First-principles data

With scalar-relativistic PBE0, we obtain for an isolated pair of neutral O and Mn atoms (lowest electronic state found, relative to the separate atoms) (remark: not checked against measurements) an interatomic potential at 0.4 Å of 831.7 eV, an interatomic potential at 0.45 Å of 596.8 eV, an interatomic potential at 0.5 Å of 423.3 eV, an interatomic potential at 0.6 Å of 214.9 eV, an interatomic potential at 0.7 Å of 113.7 eV and an interatomic potential at 0.8 Å of 62.66 eV.
Calculations on an O vacancy in amorphous In-Ga-Zn oxide (In:Ga:Zn = 4:2:3) (168-atom sample no. 3) with r²SCAN (remark: a learned potential made the glass; not checked against measurements; corrected for the glass's own relaxation) yield a migration energy for long-range transport measured from the global-minimum site, charge state +2 of 1.52 eV.
Calculations on a substitutional Ca impurity at the Ga site paired with H at an interstitial site in wurtzite GaN (No. 186) (charge 0, Cs symmetry, local vibrational mode: the 2nd highest of 4, a bend or wag of H across its bond to N) with RPBE at r2SCAN's lattice yield a harmonic vibrational frequency of 1056 cm⁻¹.
With r2SCAN+rVV10, we obtain for a freestanding HfO2 membrane with (001) faces and 2 cation layers, derived from the centrosymmetric Pbcn polymorph (indices based on a 4.9 × 5.7 × 5.2 Å unit cell, bare surfaces) (remark: not checked against measurements; the film left that phase as it relaxed, and what it became depends on the search) a layer-resolved ECoN averaged over both slab faces, cation layer 1 from the surface of 4.9.
Calculations on a stack of two identically oriented BN monolayers gliding from the Ab Bc to the Ab Ca arrangement (stacking written from the bottom layer up, anion sites capitalized) with LDA (remark: not checked against measurements) yield a fixed lattice constant (a = a_monolayer) of 2.489 Å, a change in the electrostatic potential step (top vacuum minus bottom vacuum) of -302.5 mV, a magnitude of ΔP_2D/2 on switching (out-of-plane dipole per unit area) of 1.339 pC/m, a barrier height along the sliding path of 4.65 meV per unit cell, a barrier height per unit area along the sliding path of 0.867 meV/Å^2 and a maximum interlayer shear stress of 301 MPa.
Calculations on Rh5Ge3 (Pbam) (r2SCAN structure, axes c < a < b) with LAK yield a ballistic conductance per unit area across the (111) plane of 0.411 ×10¹⁵ S/m².
With r2SCAN+rVV10//rev-vdW-DF2, we obtain for SiBr2I2 adsorbed on the Si-terminated TaSi2(10-12) surface (remark: the same calculation in rev-vdW-DF2 missed its lab check) a binding energy to the surface (negative if bound) of -0.65 eV and a formation energy (gas-phase reference states: HBr, SiH4, HI, H2) of -3.58 eV.
With r2SCAN+rVV10, we obtain for Si(nPr)Cl3 adsorbed on bare β-Mo2N(001) (coverage 0.69 per nm², reacted: split into SiC3H7Cl2 (on Mo) and Cl (on Mo), 1 Si-Cl bond opened) (remark: this method missed its lab check; the surface is metastable, as it has a lower form; other products may be lower) a reactive adsorption energy E_ads vs. gas-phase adsorbate (more negative = stronger binding) of -3.71 eV.
With rev-vdW-DF2//r2SCAN+rVV10, we obtain for the etch step (*Ge)2(*GeCl)SiCl + Cl2(g) → (*Ge)2SiCl2 + *GeCl2 (Cl2 breaking the Si-Ge dimer bond; Ge in place of three of the site's Si neighbours) on (2×1)-reconstructed Si(100) carrying one Cl on every dimer atom (surface area of 1.18 nm² per cell) (remark: not checked against measurements) a ΔE_ads before reaction (negative if bound) of -0.16 eV, an energy change from the separated reactants to the product of -1.25 eV and a best-site reaction energy, ΔEr, with the separated reactants as the zero of energy of -1.33 eV.
Calculations on one vanadium atom on free-standing monolayer 1H-MoS2 with oxygen in place of one sulfur of the upper face (at the top of the penetration barrier) with r2SCAN+rVV10 yield a nearest-neighbor V–Mo distance of 2.35 Å and an energy cost of deforming the sheet of 6.78 eV.
With PBEsol ΔSCF on r2SCAN+rVV10 geometries, we obtain for a surface O atom (bonded to H and Si, and to Zn of the adsorbate; 0.1 Å below the adsorbate-free surface's top heavy atom) beside the adsorbed product of the step Zn-O-H* + Hf(NMe2)4 → Zn-O-Hf(NMe2)3* + HNMe2 (earlier: ZnMe2 binds at O-H and loses Me as CH4, then H2O replaces the grafted group's Me with OH, releasing CH4) on α-cristobalite SiO2(101) surface with 4.9 single silanol groups per nm² (adsorbed at an areal density of 0.61/nm²) (remark: its lab check passed, but had no case like this; the product may have lower forms) a binding energy Eb of the oxygen 1s level with respect to the vacuum level of the surface without adsorbates (calibrated to one measured line) of 539.09 eV and an O 1s chemical shift referenced to the substrate's own O 1s line of 1.15 eV.
With r2SCAN+rVV10, we obtain for polar orthorhombic (Pca21) Hf0.75Zr0.25O2 with uncompensated vacancies on 3.12% of the O sites (stress-free, one quasi-random Hf24Zr8O62 cell) (remark: not checked against measurements) an a lattice parameter of 5.240 Å, a b-axis lattice constant of 5.029 Å and a c of 5.035 Å.
With rev-vdW-DF2, we obtain for the Si-terminated (112) slab of tetragonal MoSi2 with Ga substituted at one Si site 0.5 Å below the surface a h_Ga above the clean-surface top atomic plane of -0.21 Å, a Ga off-centering distance of 0.27 Å, a r(Ga–nearest Si) of 2.49 Å, a r(Ga–nearest Mo) of 2.64 Å, a Bader net atomic charge Q(Ga) of 0.05 e and a largest host-lattice atomic displacement u_max of 0.09 Å.
Calculations on gaseous SiHClI2 (name: chlorodiiodosilane) with PBE0-D3(BJ)//ωB97X-D3(BJ) (remark: not checked against measurements) yield an adiabatic ionisation energy to the rearranged cation of 9.23 eV, an electron affinity E(optimized neutral) − E(optimized anion) of 1.40 eV and a vertical electron detachment energy of the anion of 2.66 eV.
With PBE0-D3(BJ)//ωB97X-D3(BJ), we obtain for the reactant complex of the gas-phase ligand exchange Si(CH3)3(N(CH3)2) + Al(CH3)3 → Si(CH3)4 + Al(N(CH3)2)(CH3)2 (spin singlet) (remark: not checked against measurements) a ΔH_298 with respect to the isolated reactants of -97.4 kJ/mol.
With rev-vdW-DF2, we obtain for Cp-covered Al/Sc-terminated Al3Sc(111) (in-plane cell area 2.03 nm²) (remark: not checked against measurements; the surface itself rearranges; at best metastable in rev-vdW-DF2; a forced packing, past saturation) an average formation energy per adsorbed species at 3.9 per square nanometre, relative to CH4 and H2 in the gas phase of 5.13 eV.
With r2SCAN-D4//ωB97X-D3(BJ), we obtain for the gas-phase dissociative electron attachment e⁻ + GaCl2(OiPr) → GaCl(OiPr)⁻ + Cl (remark: not checked against measurements) a thermochemical onset at 0 K of 1.57 eV.
With r²SCAN, we obtain for a substitutional S impurity at the Ni site in orthorhombic NiSi (No. 62) a relaxation volume in a 192-site supercell of 11.5 Å³, a shortest defect–Si distance of 2.20 Å, an off-center displacement of the S defect atom of 0.61 Å and a Bader charge of the S defect atom of -1.46 e.
With ωB97M-V/SMD//B3LYP-D4, we obtain for the aqueous cleavage of the Si-O bond of Si(CH(CH3)2)(OH)2-OSiH3 (a cluster model of a low-k film or a silane's monolayer) by water (model with 3 extra explicit waters, reacting associatively in pure water) (remark: this method missed its lab check; the change with temperature is unreliable) a Gibbs free energy of activation ΔG‡ at 80 °C for the greatest climb from the reactants or any previously reached minimum of 123.5 kJ/mol, a log10 k (Eyring, per bond, k in s⁻¹, 80 °C, pure water) of -5.4, a Gibbs free energy of activation ΔG‡ at 160 °C for the greatest climb from the reactants or any previously reached minimum of 140.0 kJ/mol and a log10 k (Eyring, per bond, k in s⁻¹, 160 °C, pure water) of -3.9.
Calculations on Hf0.5Zr0.5O2:Sr (Pca2₁, 3.12% cation-site substitution, 1.56% of O sites vacant for charge balance) ((111) film with εxx = εyy = 0% in the film plane, one quasirandom Zr16Hf15SrO63 supercell, monodomain, index 1 for the long axis, index 3 for the polarization direction relative to fluorite) with r²SCAN (remark: not checked against measurements) yield a stiffness tensor element c44 of 87 GPa, a stiffness tensor element c55 of 80 GPa and a stiffness tensor element c66 of 115 GPa.
With r2SCAN-D4//ωB97X-D3(BJ), we obtain for loss of neutral OH on electron ionization of gas-phase Cr(OH) to leave Cr⁺ and 2 free electrons (remark: not checked against measurements) a thermochemical onset at 0 K of 10.98 eV.
Calculations on the reaction cyclo[C(CH2CH3)(SiI3)CHCHCHCH]* → cyclo[C(CH2CH3)(SiI2)CHCHCHCH]* + I* on Si-terminated NiSi2(111) with harmonic transition-state theory on RPBE//rev-vdW-DF2 (remark: the barrier may be too low, as DFT didn't follow the whole path; the reactant is unbound in this method, so this means little) yield a 200 °C forward rate constant, log10(k/s⁻¹) of 3.2, a 300 °C forward rate constant, log10(k/s⁻¹) of 4.9 and a 400 °C forward rate constant, log10(k/s⁻¹) of 6.1.
With RPBE//rev-vdW-DF2, we obtain for Ir3Si4 (Pnma) a heat of formation of -0.64 eV atom⁻¹.
With LAK on r2SCAN geometries, we obtain for an O atom (bonded to 3 Ga; 2.66 Å from the defect) at an O vacancy holding two H (charge 0; as two H on metals; the missing O was bonded to 3 Ga; nearest metals Ga at 1.7 Å, Ga at 1.9 Å, Ga at 2.1 Å, Ga at 2.9 Å and Ga at 3.2 Å) in Ga2O3 in the amorphous state (remark: such values missed their lab check; a learned potential made the glass) a C_Q(¹⁷O) of 3.71 MHz.
Calculations on the gas-phase formation of Al(CH3)2I and H2 from AlH(CH3)2 and HI by protonolysis with r2SCAN-D4//ωB97X-D3(BJ) yield a 298 K reaction enthalpy of -153.7 kJ/mol.
With HSE06 ΔSCF on r2SCAN geometries, we obtain for an In atom (with a share of the trapped electrons; neighbours O at 2.11, 2.12 and 2.13 Å; nearest metal Ga at 2.59 Å; 3.33 Å from the defect) at interstitial H (charge -1; as a hydroxyl; nearest metals Ga at 2.5 Å, In at 2.6 Å, In at 2.9 Å, Ga at 3.0 Å and In at 3.1 Å) in amorphous In-Ga oxide (In:Ga = 3:1) (remark: not checked against measurements; a learned potential made the glass; metals trap two of the electrons, and in HSE06 such forms are almost never as stable as charge +1; without the cell's charged background, about 0.2 eV higher per unit of positive charge) an In 3d core-level shift (CLS) from the mean In binding energy in the pristine film of -0.34 eV.
With transition-state theory on optB88-vdW//r2SCAN+rVV10, we obtain for RuO4 adsorbed on a full inhibitor layer of pyrrole (bound by pyrrole → C4H4N* + ½ H2; 3.9 per nm²) on clean (100) surface of TiN (in-plane cell area 1.78 nm², pressure of the gas 10 Pa) (remark: not checked against measurements; the inhibitors move aside, over an unknown barrier; with estimated vibrations) a log10 θ_mol,eq (fractional, non-reactive) at 250 °C of 0.0.
Calculations on the etch step *AuBr + *Br → AuBr2(g) (the Au is an adatom, and takes Br from the terrace) on Au(111) at a terrace loading of 0.9 Br/nm² (surface area of 1.16 nm² per cell) with r2SCAN+rVV10 (remark: not checked against measurements; the open-shell product is less sure) yield a ΔE to the separated products of 2.79 eV and a product desorption energy of 3.06 eV.
With RPBE//rev-vdW-DF2, we obtain for RuO(Me-amd)/Ru(10-15) (Me-amd: N,N'-dimethylacetamidinate) (remark: the same calculation in rev-vdW-DF2 missed its lab check) a formation energy referenced to solid Ru and gas-phase CH4, NH3, H2O and H2 of 4.76 eV.
Calculations on gaseous Ir(OAc) (name: (acetato)iridium) with ωB97M-V//ωB97X-D3(BJ) (remark: not checked against measurements; a ground state's spin is unsure) yield an adiabatic ionization potential of 7.61 eV, an E(neutral) − E(anion) with both at the neutral equilibrium geometry of 1.13 eV, an AEA (anion rearranges) of 1.75 eV and a vertical electron detachment energy of the rearranged anion of 2.19 eV.
Calculations on the reaction Al(CH3CH(CH2)CH3)Cl2* → Al(CH3CH(CH2)CH3)Cl* + Cl* on Al/Rh-terminated RhAl(110) with harmonic transition-state theory on r2SCAN+rVV10//rev-vdW-DF2 (remark: the same calculation in rev-vdW-DF2 missed its lab check on barriers; no saddle was found on the path) yield a 200 °C forward rate constant, log10(k/s⁻¹) of 13.0, a 300 °C forward rate constant, log10(k/s⁻¹) of 13.1, a 400 °C forward rate constant, log10(k/s⁻¹) of 13.1, a log10 kb (s⁻¹ per site, unit coverages) at 300 °C of 12.4 and a base-10 logarithm of the reactive sticking coefficient at 300 °C of 0.0.
With r²SCAN, we obtain for Pmmn Cu3Al(100) with one adsorbed Cl atom per cell (92 Å² surface cell, with the a axis shorter than b) (remark: not checked against measurements) a k∥-conserving fraction of electron reflection of 0.77 and a share of reflected electrons that change band of 0.30.